HISS+SOC gives the (100) surface of LaPtAuSi2 (No. 129) (film thickness 10.8 Å) a calculated band gap of 0.00 eV.

r²SCAN predicts that CaLa2ThN4 (No. 139) has an atomic volume of 17.8 Å³/atom.

HISS gives the (010) surface of Fe5NiAl6 (Cmmm) (6.0 Å film) a calculated band gap of 0.00 eV.

MACE-MPA-0 (machine-learned potential) predicts that the (001) surface of BaCuGa2 (Cmcm) (10.6 Å film) has a γ_surf of 0.68 J/m2.

r²SCAN gives Ta3WMo (No. 12) a min. internuclear distance of 2.683 Å.

OFR2 predicts that TiCoSi (No. 189) (remark: doubtful: the average over energy may be far from the value at the Fermi level itself, and can even change the other way) has an electronic DOS in a window of about ±0.4 eV centered on the Fermi energy of 0.673 states/eV per atom.

SOGGA gives MnZnF4 (P21/c) (remark: not the ground state) a largest atomic spin magnetic moment of 4.571 Bohr magnetons.

DFT-LDA gives ordered BaAl1.5Ga0.5Se4 (No. 6) (remark: doubtful: it includes the strain energy of another functional's geometry) an alloy formation enthalpy from the Cccm parent compounds BaGa2Se4 and BaAl2Se4 of 0.425 meV/atom.

HSE predicts that Na2AlScTe4 (No. 10) has a cell parameter a of 7.261 Å, a lattice parameter b of 4.127 Å, a length of lattice vector c of 7.878 Å, a crystallographic density Dx of 4.640 g/cm^3, an avg. NN distance rNN of 2.942 Å and a Te–neighbour distance averaged over the 6 closest atoms of 3.057 Å.

PET-OMat-S (machine-learned potential) gives the neutral V_Al defect in Ru3NiAl4 (No. 139) (32-site supercell, all Δμ = 0 relative to the elemental phases) a defect formation enthalpy ΔHf of 3.93 eV.

HSE predicts that the neutral V_Ru defect in LaRuIn5 (No. 123) (28-site supercell, all Δμ = 0 relative to the elemental phases) (remark: doubtful: it includes the strain energy of another functional's geometry) has a defect formation enthalpy ΔHf of 0.91 eV.

r2SCAN+D3(BJ)-ATM+SOC predicts that the (11-20) surface of Zr2TiN (P63/mmc) (4.8 Å film) (remark: doubtful: it includes the strain energy of another functional's geometry) has a γ_surf of 2.22 J/m2.